When ZrNi2P2 (P-3m1) is calculated with r2SCAN, the absorptive part of the interband relative permittivity at 0.5 eV is 50, the absorptive part of the interband relative permittivity at 0.75 eV is 25, the absorptive part of the interband relative permittivity at 1 eV is 17, the absorptive part of the interband relative permittivity at 1.25 eV is 15, the absorptive part of the interband relative permittivity at 1.5 eV is 16 and the absorptive part of the interband relative permittivity at 2 eV is 14.
We ran r2SCAN on CoIr₃ (Pmm2) and found that its absorptive part of the interband relative permittivity at 3 eV is 23 and its absorptive part of the interband relative permittivity at 5 eV is 8.9.
When Sc₂Bi (I4/mmm) is calculated with r2SCAN, the absorptive part of the interband relative permittivity at 3 eV is 16 and the absorptive part of the interband relative permittivity at 5 eV is 9.7.
We ran r2SCAN on Au8In2Bi (P-1) and found that its absorptive part of the interband relative permittivity at 0.5 eV is 100, its absorptive part of the interband relative permittivity at 0.75 eV is 67, its absorptive part of the interband relative permittivity at 1 eV is 60, its absorptive part of the interband relative permittivity at 1.25 eV is 48, its absorptive part of the interband relative permittivity at 1.5 eV is 35 and its absorptive part of the interband relative permittivity at 2 eV is 18.
We ran r2SCAN on LaIr₂Al₃ (C2/m) and found that its absorptive part of the interband relative permittivity at 0.5 eV is 82, its absorptive part of the interband relative permittivity at 0.75 eV is 57, its absorptive part of the interband relative permittivity at 1 eV is 47, its absorptive part of the interband relative permittivity at 1.25 eV is 34, its absorptive part of the interband relative permittivity at 1.5 eV is 26 and its absorptive part of the interband relative permittivity at 2 eV is 16.
When Ag₈InGa₂ (C2/m) is calculated with r2SCAN, the absorptive part of the interband relative permittivity at 0.5 eV is 94, the absorptive part of the interband relative permittivity at 0.75 eV is 52, the absorptive part of the interband relative permittivity at 1 eV is 33, the absorptive part of the interband relative permittivity at 1.25 eV is 23, the absorptive part of the interband relative permittivity at 1.5 eV is 18 and the absorptive part of the interband relative permittivity at 2 eV is 13.
We ran r2SCAN on SrNi2Sn (Pmma) and found that its absorptive part of the interband relative permittivity at 3 eV is 7.2 and its absorptive part of the interband relative permittivity at 5 eV is 5.2.
We ran r2SCAN on hexagonal Laves phase MoBe₂ and found that its absorptive part of the interband relative permittivity at 3 eV is 20 and its absorptive part of the interband relative permittivity at 5 eV is 7.9.
When PdPt₂Se₄ (Fd-3m) is calculated with r2SCAN, the absorptive part of the interband relative permittivity at 3 eV is 8.4 and the absorptive part of the interband relative permittivity at 5 eV is 4.2.
We ran r2SCAN on Y₅In₆ (Immm) and found that its absorptive part of the interband relative permittivity at 3 eV is 13 and its absorptive part of the interband relative permittivity at 5 eV is 6.2.
When NbMnB (P-62m) is calculated with r2SCAN, the absorptive part of the interband relative permittivity at 3 eV is 35 and the absorptive part of the interband relative permittivity at 5 eV is 13.
We ran r2SCAN on Ni₃Sn (Pmmn) and found that its absorptive part of the interband relative permittivity at 3 eV is 7.4 and its absorptive part of the interband relative permittivity at 5 eV is 8.6.
When RbInTe (Cmcm) is calculated with r2SCAN+rVV10, the absorptive part of the interband relative permittivity at 0.5 eV is 7.4, the absorptive part of the interband relative permittivity at 0.75 eV is 5.8, the absorptive part of the interband relative permittivity at 1 eV is 11, the absorptive part of the interband relative permittivity at 1.25 eV is 3.2, the absorptive part of the interband relative permittivity at 1.5 eV is 1.3 and the absorptive part of the interband relative permittivity at 2 eV is 0.95.
We ran r2SCAN on Ag₃ZnAl₂ (Imma) and found that its absorptive part of the interband relative permittivity at 3 eV is 9.7 and its absorptive part of the interband relative permittivity at 5 eV is 2.9.
When RhTi2S4 (C2/m) is calculated with r2SCAN, the absorptive part of the interband relative permittivity at 3 eV is 10 and the absorptive part of the interband relative permittivity at 5 eV is 7.8.
We ran r2SCAN on Ba2Zn4Ga3Ge (P-4m2) and found that its absorptive part of the interband relative permittivity at 0.5 eV is 69, its absorptive part of the interband relative permittivity at 0.75 eV is 35, its absorptive part of the interband relative permittivity at 1 eV is 24, its absorptive part of the interband relative permittivity at 1.25 eV is 19, its absorptive part of the interband relative permittivity at 1.5 eV is 18 and its absorptive part of the interband relative permittivity at 2 eV is 17.
When BaPd₄BiP₂ (P4/mmm) is calculated with r2SCAN, the absorptive part of the interband relative permittivity at 3 eV is 8.3 and the absorptive part of the interband relative permittivity at 5 eV is 6.2.
We ran r2SCAN on W₅RuIr₄ (P4/mmm) and found that its absorptive part of the interband relative permittivity at 0.5 eV is 45, its absorptive part of the interband relative permittivity at 0.75 eV is 21, its absorptive part of the interband relative permittivity at 1 eV is 21, its absorptive part of the interband relative permittivity at 1.25 eV is 27, its absorptive part of the interband relative permittivity at 1.5 eV is 30 and its absorptive part of the interband relative permittivity at 2 eV is 27.
We ran r2SCAN on BaIr₆In₁₂ (R-3m) and found that its absorptive part of the interband relative permittivity at 0.5 eV is 86, its absorptive part of the interband relative permittivity at 0.75 eV is 41, its absorptive part of the interband relative permittivity at 1 eV is 25, its absorptive part of the interband relative permittivity at 1.25 eV is 19, its absorptive part of the interband relative permittivity at 1.5 eV is 21 and its absorptive part of the interband relative permittivity at 2 eV is 18.
When LaAuGa (P-6m2) is calculated with r2SCAN, the absorptive part of the interband relative permittivity at 0.5 eV is 42, the absorptive part of the interband relative permittivity at 0.75 eV is 51, the absorptive part of the interband relative permittivity at 1 eV is 39, the absorptive part of the interband relative permittivity at 1.25 eV is 23, the absorptive part of the interband relative permittivity at 1.5 eV is 23 and the absorptive part of the interband relative permittivity at 2 eV is 16.
When Ag₁₂In₃Sn (P4/mmm) is calculated with r2SCAN, the absorptive part of the interband relative permittivity at 0.5 eV is 54, the absorptive part of the interband relative permittivity at 0.75 eV is 28, the absorptive part of the interband relative permittivity at 1 eV is 33, the absorptive part of the interband relative permittivity at 1.25 eV is 23, the absorptive part of the interband relative permittivity at 1.5 eV is 15 and the absorptive part of the interband relative permittivity at 2 eV is 5.5.
When Ca2Au15Bi2 (R-3m) is calculated with r2SCAN, the absorptive part of the interband relative permittivity at 0.5 eV is 107, the absorptive part of the interband relative permittivity at 0.75 eV is 64, the absorptive part of the interband relative permittivity at 1 eV is 46, the absorptive part of the interband relative permittivity at 1.25 eV is 37, the absorptive part of the interband relative permittivity at 1.5 eV is 26 and the absorptive part of the interband relative permittivity at 2 eV is 14.
We ran r2SCAN on BaMgZn2Si2 (P-3m1) and found that its absorptive part of the interband relative permittivity at 0.5 eV is 21, its absorptive part of the interband relative permittivity at 0.75 eV is 14, its absorptive part of the interband relative permittivity at 1 eV is 15, its absorptive part of the interband relative permittivity at 1.25 eV is 14, its absorptive part of the interband relative permittivity at 1.5 eV is 14 and its absorptive part of the interband relative permittivity at 2 eV is 19.
We ran r2SCAN on Mg₉In₂Sn (P4/mmm) and found that its absorptive part of the interband relative permittivity at 0.5 eV is 49, its absorptive part of the interband relative permittivity at 0.75 eV is 21, its absorptive part of the interband relative permittivity at 1 eV is 41, its absorptive part of the interband relative permittivity at 1.25 eV is 49, its absorptive part of the interband relative permittivity at 1.5 eV is 38 and its absorptive part of the interband relative permittivity at 2 eV is 23.
We ran r2SCAN on NbMnNiPt (Pmmm) and found that its absorptive part of the interband relative permittivity at 0.5 eV is 27, its absorptive part of the interband relative permittivity at 0.75 eV is 36, its absorptive part of the interband relative permittivity at 1 eV is 37, its absorptive part of the interband relative permittivity at 1.25 eV is 35, its absorptive part of the interband relative permittivity at 1.5 eV is 41 and its absorptive part of the interband relative permittivity at 2 eV is 36.
We ran r2SCAN on Sr₂NiIrAl₄ (Amm2) and found that its absorptive part of the interband relative permittivity at 0.5 eV is 63, its absorptive part of the interband relative permittivity at 0.75 eV is 45, its absorptive part of the interband relative permittivity at 1 eV is 29, its absorptive part of the interband relative permittivity at 1.25 eV is 22, its absorptive part of the interband relative permittivity at 1.5 eV is 16 and its absorptive part of the interband relative permittivity at 2 eV is 9.7.
We ran r2SCAN on FeZn2Al (I4/mmm) and found that its absorptive part of the interband relative permittivity at 0.5 eV is 26, its absorptive part of the interband relative permittivity at 0.75 eV is 24, its absorptive part of the interband relative permittivity at 1 eV is 30, its absorptive part of the interband relative permittivity at 1.25 eV is 33, its absorptive part of the interband relative permittivity at 1.5 eV is 28 and its absorptive part of the interband relative permittivity at 2 eV is 26.
When Cu₈Ag (Immm) is calculated with r2SCAN, the absorptive part of the interband relative permittivity at 3 eV is 6.4 and the absorptive part of the interband relative permittivity at 5 eV is 6.3.
We ran r2SCAN on Fe₂CuGe₂ (Pmma) and found that its absorptive part of the interband relative permittivity at 3 eV is 17 and its absorptive part of the interband relative permittivity at 5 eV is 9.2.
We ran r2SCAN+rVV10 on TiNb₂S₆ (C2/m) and found that its absorptive part of the interband relative permittivity at 0.5 eV is 6.5, its absorptive part of the interband relative permittivity at 0.75 eV is 5.9, its absorptive part of the interband relative permittivity at 1 eV is 8.9, its absorptive part of the interband relative permittivity at 1.25 eV is 10, its absorptive part of the interband relative permittivity at 1.5 eV is 12 and its absorptive part of the interband relative permittivity at 2 eV is 9.1.
When YPd₃In₂ (P-3m1) is calculated with r2SCAN, the absorptive part of the interband relative permittivity at 0.5 eV is 94, the absorptive part of the interband relative permittivity at 0.75 eV is 45, the absorptive part of the interband relative permittivity at 1 eV is 26, the absorptive part of the interband relative permittivity at 1.25 eV is 20, the absorptive part of the interband relative permittivity at 1.5 eV is 16 and the absorptive part of the interband relative permittivity at 2 eV is 8.2.
When Pt₂RhGe (P4/mmm) is calculated with r2SCAN, the absorptive part of the interband relative permittivity at 0.5 eV is 4.1, the absorptive part of the interband relative permittivity at 0.75 eV is 17, the absorptive part of the interband relative permittivity at 1 eV is 23, the absorptive part of the interband relative permittivity at 1.25 eV is 23, the absorptive part of the interband relative permittivity at 1.5 eV is 31 and the absorptive part of the interband relative permittivity at 2 eV is 47.